Calculated properties

[r2SCAN+rVV10] Pb₂Pa₂O₇ in Fd-3m: net magnetic moment = 0.00 μB per atom